Calculated properties

With rev-vdW-DF2, we obtain for outward diffusion of H at the ferromagnetic Ni(111) surface (2.1 H atoms/nm², from its most stable site 2.15 to 4.3 Å deep to that up to 2.15 Å deep) an overall energy barrier without zero-point correction of 0.46 eV, a zero-point energy (ZPE) contribution to the activation barrier of 0.06 eV and an attempt frequency at 300 °C of 8.1e+12 s⁻¹.
Calculations on the gas-phase dissociative ionization e⁻ + Rh(allyl) → Rh⁺ + allyl + 2 e⁻ with B2GP-PLYP-D3(BJ)//ωB97X-D3(BJ) (remark: not checked against measurements; an atom's spin-orbit lowering may be too small) yield a thermodynamic threshold (T = 0 K) of 10.69 eV.